PBEsol at r2SCAN's lattice predicts that Si-site P neighboring Si-site Ti in beta-Si$_{3}$N$_{4}$ in P6$_{3}$/m (charge state 0, C1 symmetry) has a bond length P-N (the shortest at the defect) of 1.591 Å.